Calculated properties

Task: estimate the HSE06 on r²SCAN geometries result for an O atom (bonded to 2 Ga and 1 Zn; 3.49 Å from the defect) at an O vacancy (charge 0; the missing O was bonded to 1 In, 1 Ga and 2 Zn; nearest metals In at 1.7 Å, Ga at 1.7 Å, Zn at 2.4 Å, Zn at 2.8 Å and In at 3.6 Å) in InGaZnO₄ with an amorphous structure (remark: such values missed their lab check; a learned potential made the glass).
Answer: ¹⁷O quadrupole coupling constant (C_Q) -5.19 MHz